Simulation summary

Crystal  Case  Method  Remark  Result
bare Ru(0001)  reaction Hf(MeCp)2Me(OMe) → C14H19HfO* + H* (by C-H scission; Hf(MeCp)2Me(OMe) = methoxo(methyl)bis(methylcyclopentadienyl)hafnium) at a full inhibitor layer of trimethoxy(propyl)silane (bound by Si(nPr)(OMe)3 → SiC6H15O3* + ½ H2; 1.9 per nm²), 1.57 nm² cell, gas at 10 Pa  transition-state theory on optB88-vdW//r²SCAN+rVV10  not checked against measurements; a product has no bond to the surface, and might desorb; assumes that the H is carried off; with estimated vibrations  log10(net TOF / s⁻¹) at 150 °C, without competing reactions -18.4; log10(net TOF / s⁻¹) at 250 °C, without competing reactions -15.8; log10(net TOF / s⁻¹) at 350 °C, without competing reactions -13.9
amorphous SiO2 with 4.1 OH per nm²  reaction O-H* + MoO2Cl2 → O-MoO2Cl* + HCl at a full inhibitor layer of hexamethyldisilazane (bound by SiMe3(NHSiMe3) + H* → SiC3H9* + SiC3H11N; 2.8 per nm²), less one molecule per cell,, 1.45 nm² cell, gas at 10 Pa  transition-state theory on ωB97M-V//r²SCAN+rVV10  not checked against measurements; one patch of a glass that a learned potential made; the slab has a lower form; with estimated vibrations  log10(net TOF / s⁻¹) at 250 °C, without competing reactions -3.0; log10(net TOF / s⁻¹) at 400 °C, without competing reactions -2.4; log10(net TOF / s⁻¹) at 550 °C, without competing reactions -2.0
clean (110) surface of tungsten  reaction [C2H5O]* + Ru(EtCp)2 → EtCp* + [C2H5O]Ru(EtCp) (Ru(EtCp)2 = bis(ethylcyclopentadienyl)ruthenium) at a full inhibitor layer of ethanol (bound by EtOH → C2H5O* + ½ H2; 6.7 per nm²), less one molecule per cell,, 1.48 nm² slab cell, gas phase at 10 Pa  transition-state theory on optB88-vdW//r²SCAN+rVV10  not checked against measurements; an inhibitor lifts off the surface, over an unknown barrier; from a constrained structure, not a true saddle; includes a rearrangement of the surface; the final products' energy is unknown; the reference layer relaxed to a lower form; the top may be a constrained point on the way into the layer; with estimated vibrations  log10(net TOF / s⁻¹) at 150 °C, without competing reactions -28.2; log10(net TOF / s⁻¹) at 250 °C, without competing reactions -23.2; log10(net TOF / s⁻¹) at 350 °C, without competing reactions -19.7
amorphous Si$_3$N$_4$ with surface densities of 4.3 NH$_2$ and 4.3 NH per nm²  reaction RuO4 → RuO4* (in which the surface's Si-N bond parts) at a full inhibitor layer of butylamine (bound by BuNH2 → C4H11N*; 1.7 per nm²), 1.16 nm² slab cell, gas phase at 10 Pa  transition-state theory on r²SCAN+rVV10  not checked against measurements; from a constrained structure, not a true saddle; its edge-sharing tetrahedra may be unusually reactive; one patch of a glass that a learned potential made; the adsorbed precursor is ionized, so this holds only at about one per cell; the final products' energy is unknown; the slab has a lower form; with estimated vibrations  log10(net TOF / s⁻¹) at 150 °C, without competing reactions -39.4; log10(net TOF / s⁻¹) at 250 °C, without competing reactions -29.8; log10(net TOF / s⁻¹) at 350 °C, without competing reactions -24.6
amorphous Al2O3 with 7.2 OH per nm²  reaction [C4H7O2]* + Mo(CO)6 → [C4H7O2]Mo(CO)5* + CO at a full inhibitor layer of butanoic acid (bound by nPrCOOH + OH* → C4H7O2* + H2O; 4.5 per nm²), less one molecule per cell,, 1.11 nm² cell, gas at 10 Pa  transition-state theory on HSE06-D3(BJ)//r²SCAN+rVV10  not checked against measurements; an unconfirmed saddle; one patch of a glass that a learned potential made; the reference layer relaxed to a lower form; the slab has a lower form; with estimated vibrations  log10(net TOF / s⁻¹) at 150 °C, without competing reactions -12.2; log10(net TOF / s⁻¹) at 250 °C, without competing reactions -10.1; log10(net TOF / s⁻¹) at 350 °C, without competing reactions -8.6
a-HfO$_2$ (6.7 OH/nm²)  reaction HCOOH → O2CH* + H* (by O-H scission), 1.19 nm² slab cell, gas phase at 10 Pa  transition-state theory on ωB97M-V//r²SCAN+rVV10  r2SCAN+rVV10 missed its lab check on sticking probabilities; one patch of a glass that a learned potential made; other bonds change too; the product can fall back, so it assumes a further step that takes 1 s; the saddle may be that of another motion; with estimated vibrations  log10(net TOF / s⁻¹) at 150 °C, without competing reactions 3.2; log10(net TOF / s⁻¹) at 250 °C, without competing reactions 0.7; log10(net TOF / s⁻¹) at 350 °C, without competing reactions -1.5; log10(net TOF / s⁻¹) at 450 °C, without competing reactions -3.2
bare Cu(111)  reaction HfCp(NMe2)3 → Hf(C5H5)(NMe2)2* + NMe2* (HfCp(NMe2)3 = (cyclopentadienyl)tris(dimethylamido)hafnium) at a full inhibitor layer of hexafluoroacetylacetone (enol) (bound by Hhfac → C5HO2F6* + ½ H2; 2.7 per nm²), 1.48 nm² cell, gas at 10 Pa  transition-state theory on optB88-vdW//r²SCAN+rVV10  not checked against measurements; from a constrained structure, not a true saddle; the final products' energy is unknown; the inhibitors move aside, over an unknown barrier; with estimated vibrations  log10(net TOF / s⁻¹) at 150 °C, without competing reactions -28.4; log10(net TOF / s⁻¹) at 250 °C, without competing reactions -24.0; log10(net TOF / s⁻¹) at 350 °C, without competing reactions -21.0
clean TiN (100) facet  reaction Ru(chd)(CO)3 → Ru(chd)(CO)2* + CO* (Ru(chd)(CO)3 = tricarbonyl(1,3-cyclohexadiene)ruthenium) at a full inhibitor layer of butanethiol (bound by BuSH → C4H9S* + ½ H2; 5.6 per nm²), 1.78 nm² slab cell, gas phase at 10 Pa  transition-state theory on rev-vdW-DF2//r²SCAN+rVV10  not checked against measurements; from a constrained structure, not a true saddle; its electronic state is in doubt; the final products' energy is unknown; the reference layer relaxed to a lower form; with estimated vibrations  log10(net TOF / s⁻¹) at 150 °C, without competing reactions -83.9; log10(net TOF / s⁻¹) at 250 °C, without competing reactions -68.4; log10(net TOF / s⁻¹) at 350 °C, without competing reactions -57.9
a-TiO$_2$ (4.1 OH/nm²)  reaction O-[C4H12NSi]* + Ti(NMe2)4 → O-Ti(NMe2)3* + [C4H12NSi]NMe2* (Ti(NMe2)4 = tetrakis(dimethylamido)titanium) at a full inhibitor layer of bis(dimethylamino)dimethylsilane (bound by SiMe2(NMe2)2 + H* → SiC4H12N* + C2H7N; 2.0 per nm²), 1.46 nm² slab cell, gas phase at 10 Pa  transition-state theory on rev-vdW-DF2//r²SCAN+rVV10  not checked against measurements; from a constrained structure, not a true saddle; one patch of a glass that a learned potential made; the product can fall back, so it assumes a further step that takes 1 s; the true top may be higher; with estimated vibrations  log10(net TOF / s⁻¹) at 150 °C, without competing reactions -19.6; log10(net TOF / s⁻¹) at 250 °C, without competing reactions -19.5; log10(net TOF / s⁻¹) at 350 °C, without competing reactions -19.4
hydroxylated m-ZrO$_2$($\bar{1}$11), bridging OH coverage 4.5 nm⁻²  reaction O-H* + Hf(NMe2)4 → O-Hf(NMe2)3* + HNMe2 (Hf(NMe2)4 = tetrakis(dimethylamido)hafnium) at a full inhibitor layer of bis(dimethylamino)dimethylsilane (bound by SiMe2(NMe2)2 + H* → SiC4H12N* + C2H7N; 2.3 per nm²), 1.33 nm² slab cell, gas phase at 10 Pa  transition-state theory on rev-vdW-DF2//r²SCAN+rVV10  not checked against measurements; from a constrained structure, not a true saddle; the final products' energy is unknown; the reference layer relaxed to a lower form; with estimated vibrations  log10(net TOF / s⁻¹) at 150 °C, without competing reactions -70.2; log10(net TOF / s⁻¹) at 250 °C, without competing reactions -58.4; log10(net TOF / s⁻¹) at 350 °C, without competing reactions -50.3
W native oxide, modeled as a-WO$_3$ with 4.1 OH/nm²  reaction C2H5O* → C2H4 + O* + H* at a full inhibitor layer of ethanol (bound by EtOH + OH* → C2H5O* + H2O; 3.4 per nm²), 1.46 nm² of surface per supercell  transition-state theory on ωB97M-V//r²SCAN+rVV10  r2SCAN+rVV10 missed its lab check on layers' densities and losses; a lower path may exist; may be too low, as electrons probably enter the slab's coarsely sampled conduction band; one patch of a glass that a learned potential made; the loss may only thin the layer; with estimated vibrations  log10(net TOF / s⁻¹) at 150 °C, without competing reactions -9.5; log10(net TOF / s⁻¹) at 250 °C, without competing reactions -5.2; log10(net TOF / s⁻¹) at 350 °C, without competing reactions -2.2; log10(net TOF / s⁻¹) at 450 °C, without competing reactions 0.0
clean (110) surface of molybdenum  reaction Mo(C6H6)2 → C12H11Mo* + H* (by C-H scission) at a full inhibitor layer of bis(dimethylamino)dimethylsilane (bound by SiMe2(NMe2)2 → SiC6H17N2* + ½ H2; 2.0 per nm²), less one molecule per cell,, 1.54 nm² slab cell, gas phase at 10 Pa  transition-state theory on r²SCAN+rVV10  not checked against measurements; a structure isn't fully relaxed; an unconfirmed saddle; assumes that the H is carried off; its electronic state is in doubt; the inhibitors move aside, over an unknown barrier; with estimated vibrations  log10(net TOF / s⁻¹) at 150 °C, without competing reactions 4.2; log10(net TOF / s⁻¹) at 250 °C, without competing reactions 4.2; log10(net TOF / s⁻¹) at 350 °C, without competing reactions 4.1